LAK on r2SCAN geometries predicts that an O atom (bonded to 2 In and 2 Zn; 2.82 Å from the defect) at an O vacancy (charge +2; the missing O was bonded to 1 In and 2 Ga; nearest metals Ga at 2.0 Å, In at 2.1 Å, Ga at 2.3 Å, Zn at 2.7 Å and In at 3.4 Å) in non-crystalline In–Ga–Zn oxide with [In]:[Ga]:[Zn] = 3:1:1 (remark: such values missed their lab check; a learned potential made the glass; the sign means little, as η is near 1) has a nuclear quadrupole coupling constant C_Q of ¹⁷O of 2.89 MHz.
HSE06 on r2SCAN geometries gives an In atom (bonded to 5 O; 2.68 Å from the defect) at an O vacancy holding two H (charge +2; as one H on metal and a hydroxyl; the missing O was bonded to 1 In, 1 Ga and 1 Zn; nearest metals Zn at 1.9 Å, In at 2.1 Å, Ga at 2.7 Å, Zn at 3.4 Å and Zn at 3.4 Å) in InGaZnO4 (amorphous, low density, 5.53 g/cm³) (remark: such values missed their lab check, which had only other elements; a learned potential made the glass) a ¹¹⁵In nuclear quadrupole coupling constant (C_Q) of 406 MHz.
optB88-vdW//r2SCAN+rVV10 gives the reaction Hf(NMe2)4 → C8H23HfN4* + H* (by C-H scission; Hf(NMe2)4 = tetrakis(dimethylamido)hafnium) at a full inhibitor layer of pyridine (bound by pyridine → pyridine*; 2.5 per nm²), less one molecule per cell, on clean Ru(0001) surface (A = 1.57 nm² per cell) (remark: not checked against measurements; other bonds change too; the inhibitors move aside, over an unknown barrier) an apparent barrier (transition state vs. separated reactants) of -0.93 eV, an activation barrier from the adsorbed state of 0.34 eV, a ΔE_TS, inhibited minus uninhibited surface, each at its best site of 1.80 eV and an energy change of reaction from isolated reactants to adsorbed products of -1.39 eV.
RPBE//rev-vdW-DF2 predicts that the reaction Mo((CH3)3CN)2(N(CH3)2)2(g) + 4 N2H4(g) → Mo(s) + 12 HCN(g) + 17 H2(g) (remark: this method missed its lab check, putting depositions too far uphill) has an E_elec(products) − E_elec(reactants) of 17.37 eV, a reaction free energy ΔG(T = 200 °C, p_i = 1 bar for each gas) of -2.87 eV, a reaction free energy ΔG(T = 300 °C, p_i = 1 bar for each gas) of -6.16 eV and a reaction free energy ΔG(T = 400 °C, p_i = 1 bar for each gas) of -9.49 eV.
HSE06 predicts that a P self-interstitial in zinc-blende indium phosphide [F-43m, #216] (charge +2, spin 1/2, about C3v symmetry, nucleus: P with 1 P at 2.34 Å and 4 In at 2.63 to 2.75 Å, 2.34 Å from the atom with the most spin, mean of 3 alike) (remark: this charge is never the stable one) has a spin-up minus spin-down electron count in the atom's Voronoi cell of 0.081 electrons, a s-orbital spin population in the atom's PAW sphere of 0.003 electrons, a local p-channel spin population (PAW-sphere projection) of 0.035 electrons and a d-orbital spin population in the atom's PAW sphere of 0.003 electrons.
RPBE predicts that Mn grain boundary diffusion along the Σ9 (221)[1-10] symmetric tilt boundary in fcc Cu (remark: the same calculation in r2SCAN missed its lab check; may depend on the cell's width) has a migration energy of the Mn interstitial or interstitialcy along [1-10] of 0.43 eV and a migration energy of the Mn interstitial or interstitialcy along [11-4] of 0.74 eV.
r2SCAN+rVV10 gives a free-standing (111) film of 5 cation layers cut from polar orthorhombic (Pca21) HfO2 (polar axis c, with 2 × (O replaced by 2 F) on each face per 45 Å² cell) (remark: not checked against measurements; it may have no barrier to the lower form; only metastable; the k-mesh can miss a band edge) a χ (bulk CBM, P⁺ surface) of 3.26 eV and an electron affinity of the P− face measured from the bulk E_C of 4.92 eV.
scalar-relativistic MP2 gives an isolated pair of neutral O and Pd atoms (lowest electronic state found, head-on collision, by centre-of-mass energy) (remark: not checked against measurements) a minimum internuclear distance at a collision energy of 1 eV of 1.409 angstrom, a minimum internuclear distance at a collision energy of 3 eV of 1.351 angstrom, a minimum internuclear distance at a collision energy of 10 eV of 1.231 angstrom, a minimum internuclear distance at a collision energy of 30 eV of 1.064 angstrom, a minimum internuclear distance at a collision energy of 100 eV of 0.842 angstrom and a minimum internuclear distance at a collision energy of 300 eV of 0.647 angstrom.
r2SCAN gives Al diffusion by exchange with a vacancy in zirconium diboride [P6/mmm, #191] (replacing zirconium, with a zirconium-site vacancy as its partner) (remark: not checked against measurements; activation energies built on it missed their lab check) a migration energy in the (001) plane of 4.89 eV, an E_m (3D), upper bound of 8.29 eV and an E_saddle,max (solute hops) − E_min (solute–vacancy pair) of 0.98 eV.
r2SCAN+SOC + Boltzmann transport with a constant mean free path gives C15 TaV2 [Fd-3m] (r2SCAN structure) (remark: the same calculation in r2SCAN missed its lab check) an ordinary R_H (295 K, B → 0) of 1.99 ×10⁻¹⁰ m³/C.
r2SCAN+rVV10 predicts that a 3-layer stack of WSe2 in AbA BcB CaC stacking (sites lettered from the bottom, anions in capitals, doped by two symmetric gates, carriers at 300 K, atoms held fixed) (remark: not checked against measurements) has a carrier fraction in layer 1 (counted from the bottom) at 1×10¹³ cm⁻² electron doping of 0.38, a carrier fraction in layer 2 (counted from the bottom) at 1×10¹³ cm⁻² electron doping of 0.43, a carrier fraction in layer 3 (counted from the bottom) at 1×10¹³ cm⁻² electron doping of 0.19, a carrier fraction in layer 1 (counted from the bottom) at 3×10¹³ cm⁻² electron doping of 0.38, a carrier fraction in layer 2 (counted from the bottom) at 3×10¹³ cm⁻² electron doping of 0.37 and a carrier fraction in layer 3 (counted from the bottom) at 3×10¹³ cm⁻² electron doping of 0.25.
r2SCAN+rVV10//rev-vdW-DF2 gives the CH2CNC adsorbate on Co(0001) (remark: the same calculation in rev-vdW-DF2 missed its lab check) an E_form (ref. CH4(g), NH3(g), H2(g)) of 5.65 eV.